Task: estimate the DFT (PBE) result for La2Pt2Pb (P4/mbm).
Answer: net magnetization 0.0 Bohr magnetons per atom

Q: What does r²SCAN+rVV10 give for SrCdSiS4 (I-4)?
A: The net magnetization is 0.0 Bohr magnetons per atom.

Task: estimate the hybrid DFT (HSE06) result for K3NaO2 (Ibam).
Answer: net magnetization 0.0 Bohr magnetons per atom

Q: What does DFT (r2SCAN) give for YMnCo4 (F-43m)?
A: The net magnetization is 1.7 Bohr magnetons per atom.